First-principles data

amorphous ternary oxide containing indium and zinc in a mole ratio of 1 to 5, Zn atom (neighbours O at 1.94, 1.98, 2.05, 2.16 and 2.41 Å; nearest metal Zn at 2.81 Å), quenched structure 2, no defects
functional: LAK ΔSCF on r²SCAN geometries
remark: not checked against measurements; a learned potential made the glass
Zn 2p XPS binding energy shift vs. the mean over Zn atoms in the defect-free film: 0.16 eV

cleavage of the Ge–Ge bond in the Ge cluster model GeH(OH)2-GeH3 by aqueous OH⁻, associative pathway, 3 additional explicit waters, etchant concentration 1 mol/L
functional: ωB97M-V/C-PCM//B3LYP-D4
remark: this method missed its lab check
Gibbs energy change ΔG for forming the prereaction complex from the separated reactants at 25 °C: 8.1 kJ/mol
Gibbs free energy change at 25 °C from the separated reactants to transition state 1 (Ge-O bond-forming step): 31.0 kJ/mol
Gibbs free energy of the first intermediate (adduct) relative to the separated reactants at 25 °C: 13.5 kJ/mol
relative Gibbs energy of TS2 (Ge-Ge cleavage, 25 °C, separated reactants = 0): 43.4 kJ/mol
Gibbs energy of the 2nd intermediate with respect to the infinitely separated reactants at 25 °C (bond ruptured, new group attached to the centre): 32.6 kJ/mol
free energy of the H-transfer transition state TS3 relative to the isolated reactants at 25 °C: 60.3 kJ/mol

polar orthorhombic Hf0.25Zr0.75O2 with Ce substituting for 6.25% of the cations, fully relaxed, one Zr23Hf7Ce2O64 SQS, uniform switching through the tetragonal P4_2/nmc structure
functional: GGA-PBEsol
remark: not checked against measurements
ferroelectric switching barrier: 38.0 meV per formula unit
energy difference between the reversed and initial states at fixed dopant positions: 2.3 meV per formula unit
spontaneous polarisation along c, taken as half the switched charge: 51.8 μC/cm²

free-standing Hf0.5Zr0.5O2 slab (parent phase: polar orthorhombic Pca21, orientation: (101), cation layers: 8), polarization along c, alternating Hf and Zr planes, 1 O replaced by NH per 37 Å² cell on each surface
functional: r²SCAN+rVV10
remark: not checked against measurements
effective coordination number (ECN) in cation layer 7, counting from the positively polarised face: 6.3
effective coordination number (ECN) in cation layer 8, counting from the positively polarised face: 5.0

Ir(CO)2⁻ formation by electron attachment to gas-phase IrCl(CO)2 with loss of a neutral chlorine atom
functional: r²SCAN-D4//ωB97X-D3(BJ)
remark: not checked against measurements
minimum energy thermochemically required for the reaction at 0 K: 1.93 eV

free-standing ZrO2 slab (parent phase: polar orthorhombic Pca21, orientation: (101), cation layers: 5), polar c axis, bare surfaces, positive and negative faces defined by the polarization before relaxation
functional: HSE06 on r²SCAN+rVV10 geometries
remark: not checked against measurements; the film left that phase as it relaxed, and what it became depends on the search; the k-mesh can miss a band edge
ionization potential E_vac − E_VBM at the positively polarized surface: 7.34 eV
ionization energy (IE) at the face with negative polarization charge: 7.34 eV
P+ surface electron affinity: 2.13 eV
electron affinity (negative polarization face): 2.13 eV
theoretical bandgap energy (counting any surface states): 5.2 eV

Si2N2O in non-crystalline form, reaction Si-N + HF → Si-F + H-N of one molecule with one Si-N bond, for one typical Si–N bond of length 1.75 Å, Si bound to 2 O and 2 N, departing N bound to 3 Si, Si–N–Si angles of 131° and 132° to this bond
functional: r²SCAN+rVV10
remark: a learned potential made the glass; rough, as the saddle's unstable mode wasn't resolved
ZPE(TS) − ZPE(free gas) − ZPE(empty glass): 0.03 eV

reaction Ru(dmpd)2* → Ru(dmpd)* + dmpd* on Ru(10-15), dmpd: 2,4-dimethylpentadienyl
functional: r²SCAN+rVV10//rev-vdW-DF2
remark: this method puts whole depositions too far uphill
reaction energy at infinite separation of the adsorbed species: -2.50 eV

the gas-phase dissociative electron attachment e⁻ + H2CS → HCS⁻ + H
functional: B2GP-PLYP-D3(BJ)//ωB97X-D3(BJ)
remark: not checked against measurements
minimum energy thermochemically required for the reaction at 0 K: 3.05 eV

(100) silicon substrate, originally bare with buckled dimers in a p(2×2) pattern, that has taken up 5.1 × 10¹⁴ F atoms cm⁻², recoil ejection of F from the surface, individual trajectory of fluorine recoiling perpendicularly outward from the very top of the slab, initial kinetic energy 6.887 eV, 1 F–Si bond to the surface, 0 K, 1.18 nm² cell
functional: r²SCAN molecular dynamics
fluorine height increase Δh at 6.74 fs: 0.53 angstrom
fluorine height increase Δh at 14.88 fs: 1.06 angstrom
fluorine height increase Δh at 25.3 fs: 1.58 angstrom
fluorine height increase Δh at 36.26 fs: 2.02 angstrom
fluorine height increase Δh at 52.2 fs: 2.53 angstrom

a-SiO2 (4.1 OH/nm²), MoO2Cl2 adsorbed on a full inhibitor layer of pivalic acid (bound by tBuCOOH + OH* → C5H9O2* + H2O; 2.8 per nm²), less one molecule per cell,, lateral cell area: 1.45 nm²
functional: transition-state theory on optB88-vdW//r²SCAN+rVV10
remark: not checked against measurements; one patch of a glass that a learned potential made; the slab has a lower form; with estimated vibrations
decadic logarithm of the molecular desorption rate constant in s⁻¹ at 250 °C: 11.1
decadic logarithm of the molecular desorption rate constant in s⁻¹ at 400 °C: 12.7

clean m-HfO2(-111) surface with an adsorbed Cu_4 cluster, most stable configuration found, no reaction with the surface
functional: HSE06+D3(BJ)//r²SCAN+rVV10
remark: the same calculation in r2SCAN+rVV10 missed its lab check
energy gain per atom on clustering of isolated adatoms (positive if clustering is favorable): 0.99 eV
mean adsorption energy per atom relative to free atoms (positive = exothermic): 2.29 eV
ΔE of fission into supported clusters of size 2 and 2: 0.81 eV

a-InGaZnO4 (6.9 OH/nm²), reaction [C6H6N]* + MoO2Cl2 → Cl* + [C6H6N]MoO2Cl at a full inhibitor layer of aniline (bound by aniline + OH* → C6H6N* + H2O; 4.3 per nm²), less one molecule per cell,, supercell area 1.16 nm², p_gas = 10 Pa
functional: transition-state theory on rev-vdW-DF2//r²SCAN+rVV10
remark: not checked against measurements; an unconfirmed saddle; in the adsorbed product the ligand only bridges to the surface; one patch of a glass that a learned potential made; the slab has a lower form; with estimated vibrations
log10(k_−1/s⁻¹) for the reverse step at 400 °C: 10.9

wurtzite Al0.75Sc0.25N with compensating vacancies on 4.17% of the cation sites and compensating vacancies on 4.17% of the N sites, stress-free, one quasi-random Al34Sc12N46 cell
functional: r²SCAN
unit-cell parameter a: 3.248 angstrom
lattice parameter c: 4.956 angstrom

acetic acid adsorbed on GaN(0001), with NH2 on three in four of the top Ga atoms and NH3 on the rest, intact molecule, surface coverage 0.95 nm^-2
functional: RPBE-D3//r²SCAN+rVV10
remark: not checked against measurements; the slab has an unscreened polarization field; at best metastable, as a reacted form is lower in r2SCAN+rVV10
adsorbate binding energy Eb (more negative = stronger binding): -0.56 eV

hydroxylated α-Al2O3(0001) termination with 15.3 μ-OH/nm², surface O atom (bonded to H and 2 Al, and to Hf of the adsorbate; donating an H bond to O; 0.1 Å above the adsorbate-free surface's top heavy atom; one of 2 alike) beside the adsorbed product of the step O-H* + Hf(OtBu)4 → O-Hf(OtBu)3* + tBuOH, adsorbed at an areal density of 0.73/nm²
functional: r²SCAN+rVV10
remark: the product may have lower forms
interatomic distance between bonded O and H atoms: 0.97 angstrom
minimum O–Al bond length: 1.84 angstrom
O-Al bond length (max): 2.12 angstrom
O–Hf bond length to the adsorbate: 2.33 angstrom
d(H···O) of the donated H-bond: 1.93 angstrom

the gas-phase dissociation CH2(SiCl3)2⁻ → SiCl3CH2 + SiCl3⁻, parent molecule: bis(trichlorosilyl)methane
functional: ωB97M-V//ωB97X-D3(BJ)
remark: not checked against measurements
0 K dissociation energy: 1.64 eV

capture of a free electron by vapor-phase AlH3(CO) with dissociation to AlH3⁻ + CO
functional: B2GP-PLYP-D3(BJ)//ωB97X-D3(BJ)
remark: not checked against measurements
minimum energy thermochemically required for the reaction at 0 K: 0.15 eV

interstitial vanadium inside the layer in free-standing monolayer 2H-MoS2
functional: rev-vdW-DF2
equilibrium charge state at midgap: 0.00 e

Cr(CO)6 on clean CoSi2(111) with a Si-Co-Si trilayer termination, intact molecule, surface coverage 0.91 nm^-2
functional: vdW-DF2
remark: not checked against measurements
adsorbate binding energy Eb (more negative = stronger binding): -0.37 eV

perovskite SrHfO3, stress-free, space group Pnma, pseudocubic axes a ≤ b ≤ c, single domain at 0 K and fixed strain
functional: r²SCAN+rVV10 with PBEsol's Born charges and ε∞
static relative permittivity along the a axis: 28.1
static κ along the b axis: 27.2
static dielectric tensor component εcc: 27.2

the aqueous reaction H2O + Si(OH)3(OSiF(OSi(OH)3)2) → Si(OH)4 + Si(OH)3(OSiF(OH)(OSi(OH)3)), undissociated molecules at 1 mol/L in pure water, no explicit solvent
functional: ωB97M-V/SMD//B3LYP-D4
remark: checked against only a few measurements
Gibbs free energy change for the reaction at 25 °C: 7.4 kJ/mol
ΔE_rxn (electronic): 39.8 kJ/mol

gas-phase reaction HfEt(NMe2)3 → HfH(NMe2)3 + C2H4
functional: r²SCAN-D4//PBE0-D3(BJ)
remark: not checked against measurements
reaction enthalpy at 298 K: 121.1 kJ/mol

gas-phase electron–SOCl2 collision process yielding the SOCl⁺ fragment ion, a neutral Cl atom and 2 free electrons
functional: r²SCAN-D4//ωB97X-D3(BJ)
remark: not checked against measurements
minimum energy thermochemically required for the reaction at 0 K: 11.85 eV

the gas-phase reaction NbCl4 → NbCl3 + Cl
functional: CCSD(T)//PBE0-D3(BJ)
remark: not checked against measurements
BDE at 298 K: 392.9 kJ/mol

bare NiSi(010), in the setting Pnma, whose b is the shortest axis, surface Si atom (bonded to 4 Ni and Si, and to O of the adsorbate; 0.1 Å above the adsorbate-free surface's top heavy atom) beside intact adsorbed CO2, coverage 0.89 per nm²
functional: r²SCAN on r²SCAN+rVV10 geometries
remark: the thin slab distorts; the surface is metastable, as it has a lower form
initial-state Bader charge of Si (no core hole): 1.01 e
Bader atomic charge q(Si) in the core-hole final state, hole charge counted: 0.35 e

the gas-phase dissociative electron attachment e⁻ + Si(GeH3)Cl3 → Si(GeH3)Cl2 + Cl⁻
functional: PBE0-D3(BJ)//ωB97X-D3(BJ)
remark: not checked against measurements
minimum energy thermochemically required for the reaction at 0 K: 0.97 eV

the reaction Mo(C6H6)2* → Mo(cyclo[CCHCHCHCHCH])(C6H6)* + H* on Mo(110) precovered with 1.7 C6H6 per nm², 1.75 nm² cell
functional: harmonic transition-state theory on RPBE//rev-vdW-DF2
remark: may be too fast, as any rise to the separated fragments isn't counted; the reactant is unbound in this method, so this means little
log10 kf(200 °C) in s⁻¹: 6.9
log10 kf(300 °C) in s⁻¹: 7.9
log10 kf(400 °C) in s⁻¹: 8.7

monoclinic (P21/c) Hf0.5Zr0.5O2 with Ga on 6.25% of the cation sites and F on 3.12% of the anion sites, stress-free, one quasi-random Hf15Zr15Ga2O62F2 cell
functional: r²SCAN+rVV10
remark: not checked against measurements
average ion-clamped dielectric constant ε∞: 4.63

gas-phase oxidative addition Rh(EtCp)(CO) + SiH4 → RhH(EtCp)(SiH3)(CO)
functional: PBE0-D3(BJ)//ωB97X-D3(BJ)
remark: the same calculation in ωB97M-V missed its lab check on transition metals' reaction enthalpies
enthalpy of reaction at 298 K: -210.7 kJ/mol

β-Si3N4 (P63/m), C on N's site, on the 2c site with 3 Si neighbours at a mean 1.73 Å
functional: r²SCAN with HSE06 band edges
remark: the host's gap may be too narrow; this method missed its lab check
transition level ε(1+/0) measured from the VBM: 0.95 eV
transition level ε(1+/0) measured down from the CBM: 4.82 eV
transition level ε(0/1−) measured from the VBM: 2.64 eV
transition level ε(0/1−) measured down from the CBM: 3.12 eV

bare W(100), one impact of a neutral 25 eV He atom, incident along the normal, on a line that passes 1.36 Å from W at the top and 1.23 Å from W 1.5 Å below the top, slab at 0 K, depths below the host's highest atom, negative above it
functional: r²SCAN molecular dynamics
remark: one trajectory, not a mean
potential energy change at 12.2 fs: 8.21 eV
potential energy change at 14.7 fs: 12.33 eV
potential energy change at 19.1 fs: 16.01 eV
potential energy change at 27.4 fs: 7.58 eV
potential energy change at 42.1 fs: 10.28 eV
potential energy change at 54.6 fs: 10.60 eV